We ran harmonic transition-state theory on optB88-vdW//rev-vdW-DF2 on the reaction CH3OH* → CH3* + OH* on Mo(110) precovered with 1.1 PhMe per nm² (1.75 nm² cell) (remark: the same calculation in rev-vdW-DF2 missed its lab check on clean surfaces' barriers) and found that its log10(kf/s⁻¹) at 200 °C is 5.1, its log10(kf/s⁻¹) at 300 °C is 6.6, its log10(kf/s⁻¹) at 400 °C is 7.6 and its log10 of the backward rate constant in site⁻¹ s⁻¹ at 300 °C and unit coverages is -10.1.

We ran harmonic transition-state theory on optB88-vdW//rev-vdW-DF2 on the reaction Rh(Me-amd)(CO)2* → Rh(Me-amd)(CO)* + CO* on Rh(111) precovered with 10.2 H per nm² (1.57 nm² cell, Me-amd: N,N'-dimethylacetamidinate) (remark: the same calculation in rev-vdW-DF2 missed its lab check on clean surfaces' barriers; a ligand is bound by another atom than usual; may be too fast, as any rise to the separated fragments isn't counted) and found that its log10(kf/s⁻¹) at 200 °C is 12.0, its log10(kf/s⁻¹) at 300 °C is 12.1 and its log10(kf/s⁻¹) at 400 °C is 12.2.

When the reaction Ni(iPr-amd)2* → Ni(iPr-amd)* + iPr-amd* on Ni/Si-terminated NiSi(111) precovered with 0.6 iPr-amd per nm² (1.54 nm² cell, iPr-amd: N,N'-diisopropylacetamidinate) is calculated with harmonic transition-state theory on r2SCAN+rVV10//rev-vdW-DF2 (remark: the same calculation in rev-vdW-DF2 missed its lab check on clean surfaces' barriers; the surface itself rearranges; the layer rearranges into a higher form than its reference, and a lower one may exist; DFT didn't follow the whole path; may be too fast, as any rise to the separated fragments isn't counted), the log10(kf/s⁻¹) at 200 °C is -0.3, the log10(kf/s⁻¹) at 300 °C is 2.1, the log10(kf/s⁻¹) at 400 °C is 3.8 and the log10 of the reactive sticking coefficient at 300 °C, neglecting site blocking by the layer is 0.0.

We ran harmonic transition-state theory on RPBE//rev-vdW-DF2 on dissociation of adsorbed Si3H8 into adsorbed SiH3SiH2 and SiH3 on the Si-terminated (112) surface of tetragonal MoSi2 carrying 5.6 I atoms per nm² (slab area 1.24 × 10⁻¹⁴ cm² per cell) (remark: the surface itself rearranges; the barrier may be far too high, as the path may not begin at the reactant's lowest pose; the layer rearranges into a higher form than its reference, and a lower one may exist; the search may have missed a lower arrangement of the layer; only an estimate, as no saddle converged; the reactant is unbound in this method, so this means little) and found that its log10(kf/s⁻¹) at 200 °C is -30.0, its log10(kf/s⁻¹) at 300 °C is -22.9 and its log10(kf/s⁻¹) at 400 °C is -17.9.

We ran harmonic transition-state theory on rev-vdW-DF2 on Hf(NH3)Br3* → Hf(HBr)(NH2)Br2* on Hf/N-terminated HfN(100) (remark: this method missed its lab check on barriers) and found that its log10(kf/s⁻¹) at 200 °C is -3.3, its log10(kf/s⁻¹) at 300 °C is -0.5 and its log10(kf/s⁻¹) at 400 °C is 1.5.

We ran harmonic transition-state theory on r2SCAN+rVV10//rev-vdW-DF2 on the surface reaction SiCl3F_ads → SiCl3_ads + F_ads on C54-type TiSi2(131) terminated by both Si and Ti atoms (axis convention a < b < c) (remark: the same calculation in rev-vdW-DF2 missed its lab check on barriers; the path may rise further; only an estimate, as no saddle converged; further bonds break past the saddle) and found that its log10(kf/s⁻¹) at 200 °C is 10.9, its log10(kf/s⁻¹) at 300 °C is 11.1, its log10(kf/s⁻¹) at 400 °C is 11.3, its log10 of the backward rate constant in site⁻¹ s⁻¹ at 300 °C and unit coverages is -5.9 and its log10 of the reaction probability per incident gas molecule at 300 °C is 0.0.

We ran harmonic transition-state theory on rev-vdW-DF2 on AlI3* → AlI2* + I* on Al/Sc-terminated Al3Sc(111) with 4.3 preadsorbed N(CH3)2 per nm² (slab area 1.16 × 10⁻¹⁴ cm² per cell) (remark: this method missed its lab check on clean surfaces' barriers; an adsorbed state may be short-lived; the layer rearranges into a higher form than its reference, and a lower one may exist; may be too fast, as any rise to the separated fragments isn't counted) and found that its log10(kf/s⁻¹) at 200 °C is 5.4, its log10(kf/s⁻¹) at 300 °C is 6.7 and its log10(kf/s⁻¹) at 400 °C is 7.6.

We ran harmonic transition-state theory on RPBE//rev-vdW-DF2 on the reaction Ru(cymene)(chd)* → Ru(chd)* + cymene* on Ru(10-15) precovered with 5.9 O per nm² (1.69 nm² cell, chd: 1,3-cyclohexadiene, cymene: p-cymene) (remark: the layer rearranges into a higher form than its reference, and a lower one may exist; an adsorbate's ring lies on the surface, and has nearly left its metal; an adsorbed state may be short-lived; it may split as it lands; the barrier may be far too high, as the path may not begin at the reactant's lowest pose; the search may have missed a lower arrangement of the layer; the path may rise further; only an estimate, as no saddle converged; may be too fast, as any rise to the separated fragments isn't counted; the reactant is unbound in this method, so this means little) and found that its log10(kf/s⁻¹) at 200 °C is 9.4, its log10(kf/s⁻¹) at 300 °C is 10.1 and its log10(kf/s⁻¹) at 400 °C is 10.5.

When the reaction iPr-amd* → CH3CH(CH3)NC(CH2)NCH(CH3)CH3* + H* on Co/Si-terminated CoSi2(110) (iPr-amd: N,N'-diisopropylacetamidinate) is calculated with harmonic transition-state theory on RPBE//rev-vdW-DF2, the log10(kf/s⁻¹) at 200 °C is -1.8, the log10(kf/s⁻¹) at 300 °C is 0.7, the log10(kf/s⁻¹) at 400 °C is 2.4 and the log10 of the backward rate constant in site⁻¹ s⁻¹ at 300 °C and unit coverages is 8.1.

We ran harmonic transition-state theory on optB88-vdW//rev-vdW-DF2 on the reaction Al(C2H5)* → Al* + C2H5* on Al-terminated D023-ZrAl3(110) (remark: the same calculation in rev-vdW-DF2 missed its lab check on barriers) and found that its log10(kf/s⁻¹) at 200 °C is 4.4, its log10(kf/s⁻¹) at 300 °C is 5.8, its log10(kf/s⁻¹) at 400 °C is 6.8 and its log10 of the backward rate constant in site⁻¹ s⁻¹ at 300 °C and unit coverages is 6.4.

When on-surface decomposition of Al(N(CH3)2)2I* to Al(N(CH3)2)2* and I* on Al/Cu-terminated η2-CuAl(001) (b < c < a convention) is calculated with harmonic transition-state theory on optB88-vdW//rev-vdW-DF2 (remark: the same calculation in rev-vdW-DF2 missed its lab check on barriers), the log10(kf/s⁻¹) at 200 °C is 5.7, the log10(kf/s⁻¹) at 300 °C is 7.0, the log10(kf/s⁻¹) at 400 °C is 7.9, the log10 of the backward rate constant in site⁻¹ s⁻¹ at 300 °C and unit coverages is 6.6 and the log10 of the reaction probability per incident gas molecule at 300 °C is 0.0.

When the reaction Ir(C2H4)2(Cp)* → Ir(cyclo[CCHCHCHCH])(C2H4)2* + H* on Ir(211) precovered with 5.5 H per nm² (slab area 1.82 × 10⁻¹⁴ cm² per cell) is calculated with harmonic transition-state theory on RPBE//rev-vdW-DF2 (remark: an adsorbate's ring lies on the surface, and has nearly left its metal; the barrier may be far too high, as the path may not begin at the reactant's lowest pose; may be too fast, as any rise to the separated fragments isn't counted), the log10(kf/s⁻¹) at 200 °C is 0.1, the log10(kf/s⁻¹) at 300 °C is 2.2 and the log10(kf/s⁻¹) at 400 °C is 3.7.

When the reaction CHCCHCHO* → CCHCHO* + CH* on Pt(111) is calculated with harmonic transition-state theory on RPBE//rev-vdW-DF2 (remark: the saddle has no imaginary mode on a rigid slab), the log10(kf/s⁻¹) at 200 °C is 2.2, the log10(kf/s⁻¹) at 300 °C is 4.1, the log10(kf/s⁻¹) at 400 °C is 5.4 and the log10 of the backward rate constant in site⁻¹ s⁻¹ at 300 °C and unit coverages is -2.5.

We ran harmonic transition-state theory on optB88-vdW//rev-vdW-DF2 on SiH3CH3* dissociation into SiH2CH3* and H* on Si-terminated NbSi2(10-12) with 9.1 preadsorbed Cl atoms per nm² (slab area 1.53 × 10⁻¹⁴ cm² per cell) (remark: the same calculation in rev-vdW-DF2 missed its lab check on clean surfaces' barriers; the surface itself rearranges; an adsorbed state may be short-lived; the layer has a lower arrangement that the search missed; the layer rearranges into a higher form than its reference, and a lower one may exist; the search may have missed a lower arrangement of the layer; may include a further rebuilding of the surface; the barrier may be far too high, as the top wasn't joined to the reactant; getting through the layer probably has a higher barrier; no saddle, as the path falls straight to the products) and found that its log10(kf/s⁻¹) at 200 °C is 3.5, its log10(kf/s⁻¹) at 300 °C is 4.7 and its log10(kf/s⁻¹) at 400 °C is 5.5.

We ran harmonic transition-state theory on rev-vdW-DF2 on the reaction Al(C2H5)2(Cp)* → Al(C2H5)2* + (Cp)* on Al/Cu-terminated θ-CuAl2(101) (remark: this method missed its lab check on barriers) and found that its log10(kf/s⁻¹) at 200 °C is 8.9, its log10(kf/s⁻¹) at 300 °C is 9.6, its log10(kf/s⁻¹) at 400 °C is 10.0, its log10 of the backward rate constant in site⁻¹ s⁻¹ at 300 °C and unit coverages is 8.1 and its log10 of the reaction probability per incident gas molecule at 300 °C is 0.0.

When the reaction TaCp(NH)* + H* → Ta(NH)* + CpH* on N-terminated ε-TaN(10-11) is calculated with harmonic transition-state theory on optB88-vdW//rev-vdW-DF2 (remark: the same calculation in rev-vdW-DF2 missed its lab check on barriers; the saddle has no imaginary mode on a rigid slab; the surface itself rearranges; the saddle is only one stage's, and another may be higher; DFT didn't follow the whole path; the saddle is mainly another motion than the bond's breaking), the base-10 logarithm of the per-site forward rate constant in s⁻¹ at 200 °C and unit coverages is -27.3, the base-10 logarithm of the per-site forward rate constant in s⁻¹ at 300 °C and unit coverages is -20.3, the base-10 logarithm of the per-site forward rate constant in s⁻¹ at 400 °C and unit coverages is -15.4 and the log10 of the backward rate constant in site⁻¹ s⁻¹ at 300 °C and unit coverages is -6.6.

When Al(C2H5)3* dissociation to Al(C2H5)2* and C2H5* on the Al-terminated Al3Ti(110) surface at a precoverage of 10.0 Cl nm⁻² (slab area 1.4 × 10⁻¹⁴ cm² per cell) is calculated with harmonic transition-state theory on r2SCAN+rVV10//rev-vdW-DF2 (remark: the same calculation in rev-vdW-DF2 missed its lab check on clean surfaces' barriers; the surface itself rearranges; the layer has a lower arrangement that the search missed; may include a further rebuilding of the surface; no saddle was found on the path; may be too fast, as any rise to the separated fragments isn't counted), the log10(kf/s⁻¹) at 200 °C is 10.6, the log10(kf/s⁻¹) at 300 °C is 11.4 and the log10(kf/s⁻¹) at 400 °C is 12.0.

When the reaction WO2Cl2* → WOCl2* + O* on Si-terminated tetragonal WSi2(112) precovered with 14.5 Si per nm² (1.24 nm² cell) is calculated with harmonic transition-state theory on rev-vdW-DF2 (remark: this method missed its lab check on clean surfaces' barriers; the surface itself rearranges; the saddle has no imaginary mode on a rigid slab; the search may have missed a lower arrangement of the layer; the saddle is mainly another motion than the bond's breaking; may be too fast, as any rise to the separated fragments isn't counted), the log10(kf/s⁻¹) at 200 °C is 4.0, the log10(kf/s⁻¹) at 300 °C is 5.4 and the log10(kf/s⁻¹) at 400 °C is 6.4.

We ran harmonic transition-state theory on optB88-vdW//rev-vdW-DF2 on the reaction CH2CNH* → CH2CN* + H* on Al/Ru-terminated RuAl(110) (remark: the same calculation in rev-vdW-DF2 missed its lab check on barriers) and found that its log10(kf/s⁻¹) at 200 °C is 0.9, its log10(kf/s⁻¹) at 300 °C is 3.1, its log10(kf/s⁻¹) at 400 °C is 4.7, its log10 of the backward rate constant in site⁻¹ s⁻¹ at 300 °C and unit coverages is 1.8 and its log10 of the reaction probability per incident gas molecule at 300 °C is 0.0.

We ran harmonic transition-state theory on r2SCAN+rVV10//rev-vdW-DF2 on the reaction O2* → 2 O* on Si-terminated HfSi(210) (axes b < c < a) (remark: the same calculation in rev-vdW-DF2 missed its lab check on barriers; it probably has a faster way to split; the saddle is mainly another motion than the bond's breaking) and found that its log10(kf/s⁻¹) at 200 °C is 11.7, its log10(kf/s⁻¹) at 300 °C is 11.9, its log10(kf/s⁻¹) at 400 °C is 12.0, its log10 of the backward rate constant in site⁻¹ s⁻¹ at 300 °C and unit coverages is -38.6 and its log10 of the reaction probability per incident gas molecule at 300 °C is 0.0.

We ran harmonic transition-state theory on RPBE//rev-vdW-DF2 on the H-transfer step from adsorbed SiHCl3 to the Cu(111) surface, SiHCl3* → SiCl3* + H* (remark: the reactant is unbound in this method, so this means little) and found that its log10(kf/s⁻¹) at 200 °C is 7.5, its log10(kf/s⁻¹) at 300 °C is 8.3 and its log10(kf/s⁻¹) at 400 °C is 8.9.

When PH3* → PH2* + H* on the Al-terminated Ni2Al3(10-11) surface is calculated with harmonic transition-state theory on RPBE//rev-vdW-DF2, the log10(kf/s⁻¹) at 200 °C is 9.1, the log10(kf/s⁻¹) at 300 °C is 9.6, the log10(kf/s⁻¹) at 400 °C is 10.0, the log10 of the backward rate constant in site⁻¹ s⁻¹ at 300 °C and unit coverages is 0.4 and the log10 of the reaction probability per incident gas molecule at 300 °C is -2.9.

We ran harmonic transition-state theory on rev-vdW-DF2 on the dissociation of adsorbed Si3H8 into adsorbed SiH3SiHSiH3 and H on Co/Si-terminated CoSi(100) at a preadsorbed Si coverage of 13.7 nm⁻² (slab area 1.17 × 10⁻¹⁴ cm² per cell) (remark: this method missed its lab check on clean surfaces' barriers) and found that its log10(kf/s⁻¹) at 200 °C is 8.2, its log10(kf/s⁻¹) at 300 °C is 8.9, its log10(kf/s⁻¹) at 400 °C is 9.4, its log10 of the backward rate constant in site⁻¹ s⁻¹ at 300 °C and unit coverages is 0.1 and its log10 of the reaction probability per incident gas molecule at 300 °C is -2.8.

When the reaction SiF* → F* + Si* on Si-terminated ZrSi2(021) (axes c < a < b) is calculated with harmonic transition-state theory on optB88-vdW//rev-vdW-DF2 (remark: the same calculation in rev-vdW-DF2 missed its lab check on barriers), the log10(kf/s⁻¹) at 200 °C is 1.4, the log10(kf/s⁻¹) at 300 °C is 3.3, the log10(kf/s⁻¹) at 400 °C is 4.7 and the log10 of the backward rate constant in site⁻¹ s⁻¹ at 300 °C and unit coverages is 3.0.

We ran harmonic transition-state theory on r2SCAN+rVV10//rev-vdW-DF2 on the reaction Mo(C6H6)* → Mo(cyclo[CCHCHCHCHCH])* + H* on Si-terminated Mo5Si3(110) (remark: the same calculation in rev-vdW-DF2 missed its lab check on barriers) and found that its log10(kf/s⁻¹) at 200 °C is -4.4, its log10(kf/s⁻¹) at 300 °C is -1.4, its log10(kf/s⁻¹) at 400 °C is 0.6 and its log10 of the backward rate constant in site⁻¹ s⁻¹ at 300 °C and unit coverages is 4.3.